Computed values

amorphous Si3N4 (NH2: 4.3 nm⁻², NH: 4.3 nm⁻²), C atom (in a molecule with no bond to the surface; bonded to 2 H and 2 C; 2.4 Å above the adsorbate-free surface's top heavy atom) of intact adsorbed Ru(EtCp)2, coverage 0.86 per nm² by r2SCAN ΔSCF on r2SCAN+rVV10 geometries (remark: its lab check passed, but had no case like this; one small patch, and a learned potential made the glass; the surface is metastable, as it has a lower form) -> EB(C 1s) (adsorbate-free surface E_vac = 0, calibrated to one experimental line) 289.54 eV
HCl* dissociation to Cl* + H* on F-precovered (12.7 nm⁻²) Si-terminated IrSi(011) (axes b < a < c), 1.57 nm² cell by rev-vdW-DF2 (remark: this method missed its lab check on clean surfaces' barriers; the layer has a lower arrangement that the search missed; the surface itself rearranges; counts from the reactant's rearranged layer; the search may have missed a lower arrangement of the layer; may include a further rebuilding of the surface; the layer is metastable; only an estimate, as no saddle converged; the top lies below the separated reactants or products) -> ETS(covered) − ETS(clean), both relative to the gas phase 0.08 eV
supported Fe_3 cluster on 1L PtSe2 (1T polytype), unreacted with the surface by r2SCAN+rVV10 (remark: this method missed its lab check; rests on an intact structure that is metastable against reacting with the surface) -> heaped or upright form energy, taken relative to the flat-lying form 0.43 eV
an extra Rh atom in amorphous As2Se3, charge 0, mean over cells by DD-PBE0 on r2SCAN geometries (remark: not checked against measurements; a learned potential made the glass; a lower path may be missing; the guest binds to a flaw of the glass in some cells) -> Em for migration 10 Å away from the lowest-energy site 1.85 eV
vacant N site near the interface of Si3N4 on both polar faces of GaN, 1.8 Å into the amorphous Si3N4 from interface 2, the N face, (000-1), of GaN against Si3N4, at a site bonded to 3 Si by r2SCAN (remark: one site in one model; the same calculation in HSE06 missed its lab check) -> effective electron correlation energy, U_eff, of the defect in charge state +2 0.63 eV, effective electron correlation energy, U_eff, of the defect in charge state +1 1.38 eV, effective electron correlation energy, U_eff, of the defect in charge state 0 -1.16 eV
nickel silicide NiSi (Pnma), isolated 1.17 nm thick (010) slab, 7 atomic layers, with 3.5 Cl atoms/nm² adsorbed in an ordered layer on the top face, 300 K, current along [001] by PBEsol on rescaled r2SCAN geometries (remark: not checked against measurements) -> ballistic Landauer conductance per unit width at μ − EF = -0.2 eV 5.77 G₀/nm, ballistic Landauer conductance per unit width at μ − EF = -0.1 eV 5.95 G₀/nm, ballistic Landauer conductance per unit width at μ − EF = +0.1 eV 6.34 G₀/nm, ballistic Landauer conductance per unit width at μ − EF = +0.2 eV 5.50 G₀/nm
BN (F-43m), Co migration by the interstitial mechanism, path: the lowest for long-range travel, charge +1 by PBEsol (remark: not checked against measurements) -> migration energy 1.33 eV
antipolar orthorhombic (Pbca) HfO2 with Y on 12.5% of the cation sites and compensating vacancies on 3.12% of the O sites, with the dopants clustered on neighbouring sites, stress-free, Hf28Y4O62 cell by r2SCAN (remark: not checked against measurements) -> total energy difference with respect to the polar Pca2_1 polymorph -17.0 meV per formula unit
amorphous In-Zn oxide (In:Zn = 5:1), O atom (bonded to 4 In; 3.90 Å from the defect) at an O vacancy (charge +2; the missing O was bonded to 4 In; nearest metals In at 2.3 Å, In at 2.7 Å, In at 2.7 Å, In at 2.8 Å and In at 3.4 Å) by LAK on r2SCAN geometries (remark: such values missed their lab check; a learned potential made the glass) -> NQCC C_Q for ¹⁷O -2.74 MHz
Ti (P6_3/mmc), Be substituting for Ti at the unstable stacking fault for 1/3[-12-10] slip on (10-10) by r2SCAN (remark: this method probably overstates the magnetism) -> magnetic moment of Be at the site nearest the fault plane 0.00 Bohr magnetons, m_Be away from the fault (bulk-like site) 0.00 Bohr magnetons
amorphous In-Ga-O with In:Ga = 1:5, O atom (bonded to 4 Ga; 3.44 Å from the defect) at interstitial H (charge -1; as a hydroxyl; nearest metals Ga at 2.4 Å, Ga at 2.5 Å, Ga at 2.5 Å, Ga at 2.7 Å and Ga at 2.8 Å) by r2SCAN (remark: such values missed their lab check; a learned potential made the glass; metals trap two of the electrons, and in HSE06 such forms are almost never as stable as charge +1) -> NQCC C_Q for ¹⁷O -2.82 MHz, electric field gradient asymmetry parameter 0.32
Si-I, Ga-B pair (GaSi–BSi), net spin 1 μB at charge -1 and 0 μB at charge -2 by HSE06 (remark: the pair isn't bound at some charges) -> charge-state transition level (−2/−1) referenced to the VBM 0.42 eV, charge-state transition level (−2/−1) under the CBM 0.72 eV